First-principles data

ZrAsSe [#71] | r2SCAN+rVV10 | G-modulus: 70 GPa | elastic modulus: 171 GPa
SrCa4O5 [#166] | r2SCAN | G-modulus: 76 GPa | elastic modulus: 185 GPa
Sc3Mg3In2 [#160] | r2SCAN+rVV10 | G-modulus: 30 GPa | elastic modulus: 78 GPa
Na5GaGe2 [#11] | r2SCAN | G-modulus: 12 GPa | elastic modulus: 31 GPa
CaBe2Ge2-type LaNi2As2 | r2SCAN | G-modulus: 58 GPa | elastic modulus: 151 GPa
Cr2MnFeAl2 [#99] | r2SCAN | G-modulus: 64 GPa | elastic modulus: 158 GPa
CsSnSe3 [#2] | r2SCAN | G-modulus: 7 GPa | elastic modulus: 18 GPa
Zr2Fe3Ir [#166] | r2SCAN | G-modulus: 83 GPa | elastic modulus: 213 GPa
SrCu2Al3 [#191] | r2SCAN | G-modulus: 61 GPa | elastic modulus: 147 GPa
Ca3MgSn3 [#12] | r2SCAN+rVV10 | G-modulus: 28 GPa | elastic modulus: 69 GPa
Ba3Sc2O5Te [#123] | r2SCAN | G-modulus: 48 GPa | elastic modulus: 120 GPa
Sc4TiN5 [#71] | r2SCAN | G-modulus: 179 GPa | elastic modulus: 427 GPa
Y3Cu2Ga [#164] | r2SCAN+rVV10 | G-modulus: 37 GPa | elastic modulus: 95 GPa
Ra3Co2O7 [#13] | r2SCAN | G-modulus: 43 GPa | elastic modulus: 110 GPa
MnP-type NiSi [Pnma] | r2SCAN | G-modulus: 93 GPa | elastic modulus: 239 GPa [measured: NiSi (Pnma): Young's modulus = 132 GPa (average in polycrystalline thin film)]
In2O2(TeO3) [#14] | r2SCAN | G-modulus: 42 GPa | elastic modulus: 106 GPa